pristine Ru(0001), reaction Ru(tmm)(CO)3 → C7H5O3Ru* + H* (by C-H scission; Ru(tmm)(CO)3 = tricarbonyl(trimethylenemethane)ruthenium) at a full inhibitor layer of butylphosphonic acid (bound by BuPO3H2 → PC4H10O3* + ½ H2; 5.7 per nm²), less one molecule per cell,, 1.57 nm² supercell, gas pressure 10 Pa by transition-state theory on rev-vdW-DF2//r2SCAN+rVV10 (remark: not checked against measurements; assumes that the H is carried off; from a constrained structure, not a true saddle; the reference layer relaxed to a lower form; the top may be a constrained point on the way into the layer; with estimated vibrations) → lg(r_net / s⁻¹) per site, competing pathways excluded, T = 150 °C -24.5, lg(r_net / s⁻¹) per site, competing pathways excluded, T = 250 °C -20.1, lg(r_net / s⁻¹) per site, competing pathways excluded, T = 350 °C -17.0
methylated amorphous SiO2 with 2.8 Si-CH3/nm² and 1.4 OH/nm² (model of SiOCH), reaction O-H* + Ru(C6H6)(chd) → O-Ru(C6H6)(chd·H)* (Ru(C6H6)(chd) = (benzene)(1,3-cyclohexadiene)ruthenium) at a full inhibitor layer of (dimethylamino)trimethylsilane (bound by SiMe3(NMe2) + H* → SiC3H9* + C2H7N; 0.7 per nm²), 1.45 nm² supercell, gas pressure 10 Pa by transition-state theory on r2SCAN+rVV10 (remark: not checked against measurements; one patch of a glass that a learned potential made; the product can fall back, so it assumes a further step that takes 1 s; the slab may have a lower form; with estimated vibrations) → lg(r_net / s⁻¹) per site, competing pathways excluded, T = 150 °C -15.9, lg(r_net / s⁻¹) per site, competing pathways excluded, T = 250 °C -15.7, lg(r_net / s⁻¹) per site, competing pathways excluded, T = 350 °C -15.7
bare Mo(110), reaction MoOCl4 → MoCl4* + O* at a full inhibitor layer of aniline (bound by aniline → C6H6N* + ½ H2; 2.6 per nm²), 1.54 nm² cell, gas at 10 Pa by transition-state theory on r2SCAN+rVV10 (remark: not checked against measurements; each molecule is taken to wait as the bound ion; from a constrained structure, not a true saddle; the adsorbed precursor is ionized, so this holds only at about one per cell; the product can fall back, so it assumes a further step that takes 1 s; with estimated vibrations) → lg(r_net / s⁻¹) per site, competing pathways excluded, T = 250 °C -2.0, lg(r_net / s⁻¹) per site, competing pathways excluded, T = 400 °C -1.6, lg(r_net / s⁻¹) per site, competing pathways excluded, T = 550 °C -1.5
OH-terminated amorphous HfO2 (6.7 OH nm⁻²), reaction HfCl4 → HfCl3* + Cl*, 1.19 nm² supercell, gas pressure 10 Pa by transition-state theory on optB88-vdW//r2SCAN+rVV10 (remark: r2SCAN+rVV10 missed its lab check on sticking probabilities; one patch of a glass that a learned potential made; the product can fall back, so it assumes a further step that takes 1 s) → lg(r_net / s⁻¹) per site, competing pathways excluded, T = 150 °C -2.7, lg(r_net / s⁻¹) per site, competing pathways excluded, T = 250 °C -2.2, lg(r_net / s⁻¹) per site, competing pathways excluded, T = 350 °C -1.8, lg(r_net / s⁻¹) per site, competing pathways excluded, T = 450 °C -1.5
amorphous Al2O3 with 7.2 OH per nm², reaction O-H* + Ru(tmm)(CO)3 → O-Ru(CO)3(tmm·H)* (Ru(tmm)(CO)3 = tricarbonyl(trimethylenemethane)ruthenium) at a full inhibitor layer of butylphosphonic acid (bound by BuPO3H2 + OH* → PC4H10O3* + H2O; 5.4 per nm²), less one molecule per cell,, 1.11 nm² cell, gas at 10 Pa by transition-state theory on rev-vdW-DF2//r2SCAN+rVV10 (remark: not checked against measurements; from a constrained structure, not a true saddle; one patch of a glass that a learned potential made; the final products' energy is unknown; the reference layer relaxed to a lower form; the slab has a lower form; with estimated vibrations) → lg(r_net / s⁻¹) per site, competing pathways excluded, T = 150 °C -86.6, lg(r_net / s⁻¹) per site, competing pathways excluded, T = 250 °C -70.4, lg(r_net / s⁻¹) per site, competing pathways excluded, T = 350 °C -59.4
OH-terminated amorphous InGaZnO4 (6.9 OH nm⁻²), reaction Ru(tmm)(CO)3 → Ru(tmm)(CO)2* + CO (Ru(tmm)(CO)3 = tricarbonyl(trimethylenemethane)ruthenium) at a full inhibitor layer of (dimethylamino)trimethylsilane (bound by SiMe3(NMe2) + H* → SiC3H9* + C2H7N; 3.4 per nm²), less one molecule per cell,, 1.16 nm² supercell, gas pressure 10 Pa by transition-state theory on HSE06-D3(BJ)//r2SCAN+rVV10 (remark: not checked against measurements; from a constrained structure, not a true saddle; one patch of a glass that a learned potential made; the slab has a lower form; with estimated vibrations) → lg(r_net / s⁻¹) per site, competing pathways excluded, T = 150 °C -23.7, lg(r_net / s⁻¹) per site, competing pathways excluded, T = 250 °C -19.3, lg(r_net / s⁻¹) per site, competing pathways excluded, T = 350 °C -16.3
bare TiN(100), reaction Ru(EtCp)(dmpd) → Ru(EtCp)* + dmpd* (Ru(EtCp)(dmpd) = (2,4-dimethylpentadienyl)(ethylcyclopentadienyl)ruthenium) at a full inhibitor layer of butanal (bound by butanal → C4H7O* + ½ H2; 5.6 per nm²), 1.78 nm² cell, gas at 10 Pa by transition-state theory on optB88-vdW//r2SCAN+rVV10 (remark: not checked against measurements; a surface atom is drawn up, over an unknown barrier; from a constrained structure, not a true saddle; the final products' energy is unknown; the inhibitors move aside, over an unknown barrier; with estimated vibrations) → lg(r_net / s⁻¹) per site, competing pathways excluded, T = 150 °C -81.5, lg(r_net / s⁻¹) per site, competing pathways excluded, T = 250 °C -66.2, lg(r_net / s⁻¹) per site, competing pathways excluded, T = 350 °C -55.8
pristine Cu(111), reaction Hf(OtBu)4 → C16H35HfO4* + H* (by C-H scission; Hf(OtBu)4 = tetrakis(tert-butoxo)hafnium) at a full inhibitor layer of butanethiol (bound by BuSH → C4H9S* + ½ H2; 6.1 per nm²), less one molecule per cell,, 1.48 nm² supercell, gas pressure 10 Pa by transition-state theory on rev-vdW-DF2//r2SCAN+rVV10 (remark: not checked against measurements; a surface atom is drawn up, over an unknown barrier; an unconfirmed saddle; assumes that the H is carried off; with estimated vibrations) → lg(r_net / s⁻¹) per site, competing pathways excluded, T = 150 °C -26.9, lg(r_net / s⁻¹) per site, competing pathways excluded, T = 250 °C -22.8, lg(r_net / s⁻¹) per site, competing pathways excluded, T = 350 °C -20.0
OH-terminated amorphous Ta2O5 (4.7 OH nm⁻²), reaction Ru(EtCp)(dmpd) → Ru(EtCp)* + dmpd* (Ru(EtCp)(dmpd) = (2,4-dimethylpentadienyl)(ethylcyclopentadienyl)ruthenium), 1.27 nm² supercell, gas pressure 10 Pa by transition-state theory on r2SCAN+rVV10 (remark: this method missed its lab check on sticking probabilities; a lower path may exist; one patch of a glass that a learned potential made; the product can fall back, so it assumes a further step that takes 1 s; the slab has a lower form; with estimated vibrations) → lg(r_net / s⁻¹) per site, competing pathways excluded, T = 150 °C -31.8, lg(r_net / s⁻¹) per site, competing pathways excluded, T = 250 °C -27.2, lg(r_net / s⁻¹) per site, competing pathways excluded, T = 350 °C -25.1, lg(r_net / s⁻¹) per site, competing pathways excluded, T = 450 °C -23.5
amorphous Si3N4 with 4.3 NH2 and 4.3 NH per nm², reaction Mo(CO)6 → MoC6O6(NH2)* (in which the surface's Si-N bond parts, with what it took from the surface in brackets) at a full inhibitor layer of pivalic acid (bound by tBuCOOH + NH2* → C5H9O2* + NH3; 3.4 per nm²), less one molecule per cell,, 1.16 nm² cell, gas at 10 Pa by transition-state theory on HSE06-D3(BJ)//r2SCAN+rVV10 (remark: not checked against measurements; its edge-sharing tetrahedra may be unusually reactive; one patch of a glass that a learned potential made; the product can fall back, so it assumes a further step that takes 1 s; the slab has a lower form; with estimated vibrations) → lg(r_net / s⁻¹) per site, competing pathways excluded, T = 150 °C -23.6, lg(r_net / s⁻¹) per site, competing pathways excluded, T = 250 °C -19.4, lg(r_net / s⁻¹) per site, competing pathways excluded, T = 350 °C -18.1
pristine W(110), reaction Hf(NMe2)4 → C8H23HfN4* + H* (by C-H scission; Hf(NMe2)4 = tetrakis(dimethylamido)hafnium) at a full inhibitor layer of aniline (bound by aniline → C6H6N* + ½ H2; 2.0 per nm²), less one molecule per cell,, 1.48 nm² supercell, gas pressure 10 Pa by transition-state theory on optB88-vdW//r2SCAN+rVV10 (remark: not checked against measurements; an unconfirmed saddle; with estimated vibrations) → lg(r_net / s⁻¹) per site, competing pathways excluded, T = 150 °C 4.1, lg(r_net / s⁻¹) per site, competing pathways excluded, T = 250 °C 4.1, lg(r_net / s⁻¹) per site, competing pathways excluded, T = 350 °C 4.0